Simulation summary

According to r²SCAN, Au4 In3 Sb1 in Pmm2 has an average Bader charge of Au of -0.70 e, an average Bader charge of In of 0.77 e and an average Bader charge of Sb of 0.50 e.
At the r²SCAN level, Sc1 Sn2 Zr3 in P-4m2 shows an average Bader charge of Sc of 1.21 e, an average Bader charge of Zr of 0.90 e and an average Bader charge of Sn of -1.95 e.
At the r²SCAN level, Ca1 Ga1 Sr1 in Pnma shows an average Bader charge of Sr of 1.24 e, an average Bader charge of Ca of 1.22 e and an average Bader charge of Ga of -2.46 e.
According to r²SCAN, Li8 N1 Na1 Se3 in Pm-3m has an average Bader charge of Na of 0.81 e, an average Bader charge of Li of 0.87 e, an average Bader charge of N of -2.51 e and an average Bader charge of Se of -1.75 e.
According to r²SCAN, Au4 Ni1 Zn3 in P4/mmm has an average Bader charge of Ni of 0.31 e, an average Bader charge of Au of -0.55 e and an average Bader charge of Zn of 0.63 e.
At the r²SCAN level, Au5 Y1 in F-43m shows an average Bader charge of Y of 1.90 e and an average Bader charge of Au of -0.38 e.
According to r²SCAN, Al4 Ni1 Zn1 in I4_1/amd has an average Bader charge of Ni of -3.66 e, an average Bader charge of Zn of -2.41 e and an average Bader charge of Al of 1.52 e.
According to r²SCAN, Ce1 Co1 Si1 in P4/nmm has an average Bader charge of Ce of 1.19 e, an average Bader charge of Co of -0.56 e and an average Bader charge of Si of -0.63 e.
At the r2SCAN+rVV10 level, Au1 Cu1 Se4 Sn2 in Fmm2 shows an average Bader charge of Cu of 0.50 e, an average Bader charge of Au of -0.06 e, an average Bader charge of Sn of 1.02 e and an average Bader charge of Se of -0.62 e.
According to r²SCAN, In8 Sn2 Zn1 in C2/m has an average Bader charge of Zn of -0.08 e, an average Bader charge of In of 0.05 e and an average Bader charge of Sn of -0.17 e.
According to r2SCAN+rVV10, Mn1 Se4 Sn3 in Cmmm has an average Bader charge of Mn of 1.16 e, an average Bader charge of Sn of 0.92 e and an average Bader charge of Se of -0.98 e.
According to r2SCAN+rVV10, alpha-selenium dioxide has an average Bader charge of Se of 2.10 e and an average Bader charge of O of -1.05 e.
According to r²SCAN, K1 O5 S2 Ti2 Y2 in P4/mmm has an average Bader charge of K of 0.82 e, an average Bader charge of Y of 2.14 e, an average Bader charge of Ti of 2.17 e, an average Bader charge of O of -1.31 e and an average Bader charge of S of -1.46 e.
According to r²SCAN, As3 La2 Ni4 P1 in P-4m2 has an average Bader charge of La of 1.57 e, an average Bader charge of Ni of -0.11 e, an average Bader charge of As of -0.68 e and an average Bader charge of P of -0.66 e.
At the r2SCAN+rVV10 level, As1 Cl2 S4 Tl5 in Amm2 shows an average Bader charge of Tl of 0.65 e, an average Bader charge of As of 1.19 e, an average Bader charge of S of -0.76 e and an average Bader charge of Cl of -0.72 e.
At the r²SCAN level, O7 Rb2 Tl4 in P-31m shows an average Bader charge of Rb of 0.86 e, an average Bader charge of Tl of 1.52 e and an average Bader charge of O of -1.11 e.